DFT results

transition-state theory on r²SCAN+rVV10 gives the reaction Si-CH3 + H2S → Si-SH + CH4 of one molecule with one Si-CH3 bond in OSG (SiCOH) with two methyl groups per three Si atoms (modeled as Si27C18O45H54) (for one 1.84 Å Si–C bond selected for low transition-state energy, attacked Si coordinated by 3 O and 1 C, leaving C by 3 H and 1 Si, at 109°, 112° and 112° to the breaking bond) (remark: not checked against measurements; the glass is a bond-switching model; no tunnelling or back reaction) a log10 of the frequency factor in s⁻¹ at 25 °C, zero-point term included of 12.6, a log10 of the first-order rate constant in s⁻¹ at 400 °C for a molecule adjacent to the bond of -5.0, a log10 of the reaction rate per bond in s⁻¹ at 400 °C, in equilibrium with the gas at 1 bar of -10.3, a log10 of the frequency factor in s⁻¹ at 400 °C, zero-point term included of 12.0, a log10 of the first-order rate constant in s⁻¹ at 900 °C for a molecule adjacent to the bond of 2.1 and a log10 of the reaction rate per bond in s⁻¹ at 900 °C, in equilibrium with the gas at 1 bar of -3.5.
transition-state theory on r²SCAN+rVV10 predicts that the reaction Si-H + NH3 → Si-NH2 + H2 of one molecule with one Si-H bond in hydrogenated amorphous SiCN with 39 atomic percent hydrogen (simulated as Si36N22C28H54) (at one 1.49 Å bond picked for a low product, with the attacked Si bonded to 1 H, 2 N and 1 C, and the leaving H to 1 Si) (remark: not checked against measurements; the glass is a bond-switching model; other bonds change too; no tunnelling or back reaction) has a log10 of the frequency factor in s⁻¹ at 25 °C, zero-point term included of 13.2, a log10 of the first-order rate constant in s⁻¹ at 400 °C for a molecule adjacent to the bond of 1.4, a log10 of the reaction rate per bond in s⁻¹ at 400 °C, in equilibrium with the gas at 1 bar of -4.1, a log10 of the frequency factor in s⁻¹ at 400 °C, zero-point term included of 12.4, a log10 of the first-order rate constant in s⁻¹ at 900 °C for a molecule adjacent to the bond of 5.8 and a log10 of the reaction rate per bond in s⁻¹ at 900 °C, in equilibrium with the gas at 1 bar of -0.2.
transition-state theory on r²SCAN+rVV10 predicts that the reaction Si-H + HCl → Si-Cl + H2 of one molecule with one Si-H bond in a-SiC:H with 42 at.% H (modeled as Si40C44H60) (for a single 1.48 Å bond judged typical, the attacked silicon binding hydrogen at 1.48 Å and three carbon atoms at 1.85, 1.87 and 1.89 Å, the leaving hydrogen binding 1 Si) (remark: not checked against measurements; the glass is a bond-switching model; no tunnelling or back reaction) has a log10 of the frequency factor in s⁻¹ at 900 °C, zero-point term included of 12.5.